Crystal & Space group & Theory & Calculated minimum direct band gap [eV] \\
\hline
AlBAs$_2$ & P$\bar{4}$m2 & MS2 & 1.113 \\